First-principles data

sapphire (Al2O3), Rh_i, +1 charge state, S = 1, near-S6 symmetry
functional: DD-PBE0 on HSE06 geometries
spin population summed over all Al atoms: -0.03 electrons
spin population summed over all O atoms: 0.49 electrons
spin population summed over all Rh atoms: 1.54 electrons

w-AlN, Y_Al-Hf_Al, q = -1, S = 1, approx. Cs point group
functional: DD-PBE0 on HSE06 geometries
spin population summed over all Al atoms: 0.45 electrons
spin population summed over all Hf atoms: 0.65 electrons
spin population summed over all N atoms: 0.54 electrons
spin population summed over all Y atoms: 0.36 electrons

Si2N2O (Cmc2_1), O_N-Al_Si, defect charge +1, electron spin 1/2, point symmetry ~C1
functional: DD-PBE0 on HSE06 geometries
spin population summed over all Al atoms: -0.01 electrons
spin population summed over all N atoms: 0.94 electrons
spin population summed over all O atoms: 0.07 electrons
spin population summed over all Si atoms: -0.01 electrons